First-principles data

An isolated sheet of ZrVS4 was studied in RPBE, where its E_vac − EF equals 5.97 eV.
A sheet of TiReS4 was studied in LDA, where its E_vac − EF equals 6.07 eV.
Within LDA, an isolated sheet of HfVS4 is found to have an E_vac − EF of 5.94 eV.
Within PBEsol, an isolated sheet of GeGa2Se4 (remark: doubtful) is found to have an E_vac − EF of 5.18 eV.
A sheet of Au2Te2Se (on the lattice of Bi2Te2Se) was studied in HSE06 (remark: doubtful: this k-mesh is coarse for a metal), where its E_vac − EF equals 5.01 eV.
An isolated sheet of NbSnS4 (εyy = +1.5%, other strain components zero, y in-plane and ⊥ shortest lattice vector) was studied in PBEsol, where its E_vac − EF equals 5.72 eV.
An isolated sheet of PbGeCTe (+2% in-plane biaxial strain) was studied in PBEsol (remark: doubtful), where its E_vac − EF equals 3.49 eV.
Within PW91, an isolated sheet of V3Se4 is found to have an E_vac − EF of 4.99 eV.